triclinic RbAu(SO₄)₂ [P-1] by HSE06+D3 => calculated electronic band gap 3.61 eV
monoclinic CsAg(NO₃)₂ [C2/m] by r2SCAN+rVV10 => net spin moment 0.00 μB/atom
triclinic Gd₃CuO₆ [P-1], element: Cu by PBEsol+U+V => average linear-response Hubbard U 12.15 eV, average metal–ligand intersite Hubbard V from linear response 1.21 eV, d character of the VBM (PBEsol+U+V) 0.00 %
monoclinic In₂Si₂O₇ [P2₁/c] by G0W0@r2SCAN (with r2SCAN's spin-orbit coupling added) => calculated direct QP gap (G₀W₀+SOC) 5.74 eV, calculated difference between the direct and fundamental band gaps (G0W0+SOC) 0.00 eV